Computed values

crystal & case & theory & remark & result \\
\hline
slab of Si(111) whose top-layer atoms are each capped with one H & etch step (*Si)3Si• + SF4(g) → (*Si)3SiF + SF3(g) (the dangling bond taking F from SF4), 1.15 nm² surface cell & HSE06-D3(BJ)//r2SCAN+rVV10 & a structure isn't fully relaxed; its k-points omit Γ, so the gap may be too wide & calculated gap of the thin slab with its surface states (after the step, with any gaseous product gone) 1.84 eV; highest occupied level of the slab (after the step, with any gaseous product gone, relative to vacuum) -5.50 eV; lowest unoccupied level of the slab (after the step, with any gaseous product gone, relative to vacuum) -3.66 eV \\
amorphous SiO$_{2}$ slab terminated with OH at an areal density of 4.1 nm⁻² & etch step (*O)SiF3 + HCOOH(g) → *OH + SiF3(OCHO)(g) (HCOOH breaking the last Si-O back bond; once the site has reacted with 2 HF), scission of the 1.60 Å bond at the Si with starting bonds Si-F 1.56, 1.57, 1.57 Å and Si-O 1.60 Å, in-plane cell area 1.45 nm² & HSE06-D3(BJ)//r2SCAN+rVV10 & one patch of a glass that a learned potential made; one site of one small amorphous model; the surface is metastable, as it has a lower form & calculated gap of the thin slab with its surface states (before the step) 7.52 eV; highest occupied level of the slab (before the step, relative to vacuum) -9.15 eV; lowest unoccupied level of the slab (before the step, relative to vacuum) -1.62 eV; calculated gap of the thin slab with its surface states (after the step, with any gaseous product gone) 7.49 eV; highest occupied level of the slab (after the step, with any gaseous product gone, relative to vacuum) -9.04 eV; lowest unoccupied level of the slab (after the step, with any gaseous product gone, relative to vacuum) -1.55 eV \\